Computed values

Within r2SCAN, an In atom (bonded to 6 O; 3.41 Å from the defect) at interstitial H (charge -1; as a hydroxyl; nearest metals In at 2.6 Å, In at 2.6 Å, In at 2.7 Å, In at 2.7 Å and In at 3.1 Å) in amorphous In-Ga mixed oxide with a molar In-to-Ga ratio of 3:1 (remark: not checked against measurements; a learned potential made the glass; metals trap two of the electrons, and in HSE06 such forms are almost never as stable as charge +1; includes a lasting rearrangement of the glass; without the cell's charged background, about 0.2 eV higher per unit of positive charge; with the core hole its sign may differ) is found to have an initial-state In 1s core-level binding energy shift relative to the In average in the defect-free film of 0.45 eV and a ΔEB(In 1s, initial state) with respect to the same site in the defect-free cell of 0.08 eV.
Within r2SCAN, an In atom (bonded to 6 O; 3.65 Å from the defect) at an O vacancy with one H 2.1 Å away (charge -1; as H on metal; the missing O was bonded to 2 In and 1 Ga; the metals nearest to the vacant site are Ga at 1.6 Å, In at 2.0 Å, In at 2.2 Å, In at 3.7 Å and Ga at 3.7 Å) in amorphous In-Ga mixed oxide with a molar In-to-Ga ratio of 1:1 (remark: not checked against measurements; a learned potential made the glass; it may ionize in a larger cell; metals trap two of the electrons, and in HSE06 such forms are almost never as stable as charge +1; without the cell's charged background, about 0.2 eV higher per unit of positive charge; with the core hole its sign may differ) is found to have an initial-state In 1s core-level binding energy shift relative to the In average in the defect-free film of 0.08 eV and a ΔEB(In 1s, initial state) with respect to the same site in the defect-free cell of -0.13 eV.